Computed values

Compound & Case & Theory & Remark & Result \\
\hline
amorphous HfO2 with 6.7 F per nm² & reaction F* + Hf(NEtMe)4 → NEtMe* + HfF(NEtMe)3 (Hf(NEtMe)4 = tetrakis(ethylmethylamido)hafnium), 1.19 nm² cell & r²SCAN+rVV10 & this method missed its lab check on barriers; a higher saddle may lie on the way; crowded by its periodic images; one patch of a glass that a learned potential made; the slab has a lower form & Ea from the adsorbed state 0.57 eV; transition-state energy relative to the separated reactants -2.30 eV \\
TiN(100) (clean surface) & reaction [C5H4N]* + Mo(cht)(CO)3 → [C5H4N]Mo(cht)(CO)2* + CO (Mo(cht)(CO)3 = tricarbonyl(cycloheptatriene)molybdenum) at a full inhibitor layer of pyridine (bound by pyridine → C5H4N* + ½ H2; 4.5 per nm²), less one molecule per cell,, at a gas pressure of 10 Pa, in a 1.78 nm² simulation cell & transition-state theory on rev-vdW-DF2//r²SCAN+rVV10 & not checked against measurements; a spectator ligand has slipped on or left its metal; its electronic state is in doubt; with estimated vibrations & base-10 logarithm of the per-site net rate in s⁻¹ at 150 °C, assuming no competing reactions -32.9; base-10 logarithm of the per-site net rate in s⁻¹ at 250 °C, assuming no competing reactions -27.2; base-10 logarithm of the per-site net rate in s⁻¹ at 350 °C, assuming no competing reactions -23.4 \\
pristine Cu(111) & dicarbonyl(cyclopentadienyl)cobalt adsorbed on a full inhibitor layer of aniline (bound by aniline → C6H6N* + ½ H2; 5.4 per nm²), less one molecule per cell,, 1.48 nm² supercell & transition-state theory on optB88-vdW//r²SCAN+rVV10 & not checked against measurements; with estimated vibrations & log10(k_des/s⁻¹) for molecular desorption at 150 °C 11.5; log10(k_des/s⁻¹) for molecular desorption at 250 °C 12.6 \\
pristine Ru(0001) & tris(acetylacetonato)rhodium adsorbed on a full inhibitor layer of aniline (bound by aniline → C6H6N* + ½ H2; 1.9 per nm²), less one molecule per cell,, 1.57 nm² supercell & rev-vdW-DF2//r²SCAN+rVV10 & not checked against measurements & molecular E_ads, negative for exothermic adsorption -1.26 eV \\
pristine W(110) & reaction [C4H9S]* + Ta(NMe2)5 → NMe2* + [C4H9S]Ta(NMe2)4 (Ta(NMe2)5 = pentakis(dimethylamido)tantalum) at a full inhibitor layer of butanethiol (bound by BuSH → C4H9S* + ½ H2; 6.1 per nm²), less one molecule per cell,, 1.48 nm² supercell & r²SCAN+rVV10 & not checked against measurements; an inhibitor lifts off the surface, over an unknown barrier; from a constrained structure, not a true saddle; the reference layer relaxed to a lower form & transition-state energy relative to the separated reactants 7.95 eV; Ea from the adsorbed state 8.62 eV \\
NH2-covered SiO2(101) in the α-cristobalite phase with an areal density of 4.9 NH2/nm² & reaction N-H* + HfCp(NMe2)3 → N-Hf(NMe2)3* + CpH (HfCp(NMe2)3 = (cyclopentadienyl)tris(dimethylamido)hafnium), 1.63 nm² supercell & ωB97M-V//r²SCAN+rVV10 & not checked against measurements; the slab has a lower form; the surface is metastable, as it has a lower form & energy of the adsorbed products relative to the separated reactants -0.33 eV; overall reaction energy, separated reactants to separated products 0.14 eV; by-product desorption energy 0.48 eV \\